First-principles data

| crystal | space group | functional | remark | energy of mixing from SrSe and PbSe in the Fm-3m structure [meV/atom] |
|---|---|---|---|---|
| SrPbSe2 | P4/mmm | PBEsol | doubtful | 0.478 |